Computed values

DFT-r2SCAN run on alpha-Al2O3 (space group R-3c), F_O–C_Al complex, charge 0, C1 symmetry, atom: the defect's F, with 3 Al as neighbours finished: Einstein wavenumber ν̃_E in the stiffest direction with the remaining atoms held fixed = 476 cm-1, Einstein wavenumber along the intermediate principal axis (all other atoms fixed) = 370 cm-1, Einstein-oscillator wavenumber ν̃_E for one atom vibrating along its axis of smallest force constant in an otherwise rigid lattice = 301 cm-1
PBEsol at r²SCAN's lattice run on 4H-SiC, Si_i, 4H polytype, charge +2, C3v symmetry, atom: the defect's Si, with 3 C and 6 Si as neighbours finished: Einstein wavenumber ν̃_E in the stiffest direction with the remaining atoms held fixed = 523 cm-1